Calculated properties

Lu3O in P6322 by hybrid DFT (HSE06) → ΔHf -1.39 eV atom⁻¹
Zn4TeSSe2 in Cm by DFT (r2SCAN) → mass density 5.161 g/cm³, mean nearest-neighbour (NN) spacing 2.415 Å, lattice parameter a 13.24 Å, b 8.066 Å, lattice parameter c 9.613 Å, β (conventional cell) 133.5 degrees
Li2UF8 in I4/mmm, no. 139 by MGGAC (remark: doubtful) → CBM effective mass 7.32 m_0
C2Cl4N3P in Cmcm, no. 63, -3% [001] uniaxial strain by r²SCAN+D3(BJ) → volume per atom 18.8 A^3/atom
GeBi2S4 in I-4m2, no. 119 by DFT-PBEsol → volume per atom 23.9 A^3/atom
Fe2PdMn6 in C2/m, no. 12, +0.8% (001) biaxial strain by PBEsol+DMFT (remark: not the ground state) → calculated band gap 0.00 eV
SnTaPt2Se8 in P2/m, no. 10 by r²SCAN+rVV10 → volume per atom 23.5 A^3/atom
CaZnGa3 in I-4m2, no. 119 by DFT-PBEsol (remark: without LO-TO splitting) → maximum zone-center phonon frequency (no LO-TO splitting) 248 1/cm
CaTiAs2O8 in C2/m, no. 12 by DFT-PBEsol → ΔHf -2.12 eV atom⁻¹
Mo2Ga2C in P6_3/mmc, no. 194 by DFT-PBEsol → ΔHf -0.21 eV atom⁻¹
Li2TlAsI6 in R-3, no. 148 by DFT (r2SCAN) → volume per atom 38.1 A^3/atom
VCoGe in F-43m by hybrid DFT (HSE06) → calculated band gap 1.64 eV
VWTi2C4 in R-3m, no. 166 by SCAN (remark: doubtful: it includes the strain energy of another functional's geometry) → ΔHf -0.64 eV atom⁻¹
Mo2Co3Si Laves phase, keeping the Mn2Co3Si lattice by hybrid DFT (HSE06) → calculated band gap 0.00 eV
Ti3NiRh2 in P4/mmm, no. 123 by DFT (r2SCAN) → DOS within ~0.2 eV of EF 1.198 states/eV per atom
SrRuTeO6 in P-31m, no. 162 by PBEsol+DMFT → calculated band gap 0.00 eV